Computed values

The reaction SiH4(g) → SiH3* + H* (dissociative adsorption) at the two atoms of one dimer (bare Ge and bare Ge) on otherwise Cl-covered Ge(001)-2×1 (2.56 nm² cell) was studied in HSE06-D3(BJ)//r²SCAN+rVV10 with a ωB97M-V cluster correction (remark: r2SCAN+rVV10 missed its lab check on barriers; the adsorbed state is at another site), where its activation barrier from the adsorbed state equals 0.95 eV and its Ea,overall (largest energy increase from any state to a later one) equals 0.95 eV.
Within scalar-relativistic Hartree-Fock, a two-atom system of uncharged Al and Xe in free space (lowest state found, referenced to the free atoms) (remark: not checked against measurements) is found to have an interaction potential at an internuclear distance of 2 Å of 5.716 eV, an interaction potential at an internuclear distance of 2.2 Å of 3.244 eV, an interaction potential at an internuclear distance of 2.4 Å of 1.915 eV, an interaction potential at an internuclear distance of 2.6 Å of 1.165 eV, an interaction potential at an internuclear distance of 2.8 Å of 0.720 eV and an interaction potential at an internuclear distance of 3 Å of 0.447 eV.
Within ωB97M-V/SMD//B3LYP-D4, the Si(SiH3)3–Br + HF reaction in water (Si–Br cleavage, cluster model of Si following a halogen etch) (1 further explicit water, etchant at 1 mol/L, associative path) (remark: this method missed its lab check; rough, as its top isn't a saddle) is found to have a Gibbs energy of activation at 25 °C taken as the largest increase from the reactants or any preceding minimum of 82.3 kJ mol⁻¹, a common logarithm of the transition-state theory (TST) rate per bond per second in 1 molar etchant at 25 °C of -1.6 and a log_10 of the per-bond second-order Eyring rate constant (M⁻¹ s⁻¹) at 25 °C in the dilute limit of -1.6.
Within r²SCAN with half a core hole, an O atom (neighbours Ga at 1.87 Å (which has 4 O), Zn at 1.90 Å (4 O), In at 2.10 Å (5 O)) in amorphous InGaZnO4 (defect-free quenched configuration #2, spectral broadening 1 eV, measured ZnO peak used as the energy calibration standard) (remark: such values missed their lab check; a learned potential made the glass) is found to have an O K-edge absorption threshold (taken at a cross-section of 0.25 Mb) of 531.86 eV, an E_centroid (O K-edge XAS, 528–548 eV) of 538.94 eV, a X-ray absorption peak energy Ep (O K edge, 1st of 2 peaks) of 534.8 eV and a hν at the 2nd of 2 O K-edge absorption maxima of 538.5 eV.
the Sc-Os compound ScOs2 in P63/mmc, #194 (cell and coordinates from the r²SCAN meta-GGA) was studied in DFT-HSE06, where its ballistic conductance per unit area across the (0001) plane equals 0.898 ×10¹⁵ S/m², its ballistic conductance per unit area across the (10-10) plane equals 0.431 ×10¹⁵ S/m², its ballistic conductance per unit area across the (11-20) plane equals 0.442 ×10¹⁵ S/m² and its ballistic conductance per unit area across the (10-11) plane equals 0.616 ×10¹⁵ S/m².
Within DFT-r2SCAN, an additional F atom in a-Ti42Si8N50 (in one cell, at the highest saddle of the easiest endless path, with nearby atoms Ti 2.01, Ti 2.03, Ti 2.07, N 2.30, Ti 2.49 Å away, without zero-point energy) (remark: not checked against measurements; a most stable site has a host atom moved to another place, and a lower one may have been missed; for H in metallic glasses such barriers are mostly above the measured ones; a learned potential made the glass) is found to have a diffusion barrier of 2.18 eV.
gaseous MoHF3⁺ (doublet, cation of: trifluorohydridomolybdenum) was studied in ωB97X-D3(BJ), where its Hirshfeld atomic charge of Mo equals 1.25 e, its Hirshfeld atomic charge of H equals 0.02 e, its least positive Hirshfeld partial charge among the fluorine atoms equals -0.11 e, its most positive F net atomic charge by Hirshfeld partitioning equals -0.08 e, its Hirshfeld spin population on the Mo atom equals 0.84 and its Hirshfeld spin population on the H atom equals 0.01.
Within LAK on r²SCAN geometries, the O atom (of those within 4 Å) whose 1s level changes most at an O vacancy holding two H (charge 0) in a-InZnO (In:Zn = 1:3) (remark: such values missed their lab check; a learned potential made the glass; some sites include a lasting rearrangement of the glass) is found to have a mean absolute nuclear quadrupole coupling constant C_Q of oxygen-17 across 4 sites of 4.07 MHz, a minimum magnitude of the ¹⁷O quadrupolar coupling constant C_Q over 4 sites of 3.27 MHz, a ¹⁷O C_Q magnitude (max of 4 sites) of 4.71 MHz and a 1σ dispersion in the magnitude of C_Q (e²qQ/h) for ¹⁷O over 4 sites of 0.67 MHz.